r²SCANh run on CaCo4O5 in Pbcn finished: net spin moment = 0.0 Bohr magnetons per atom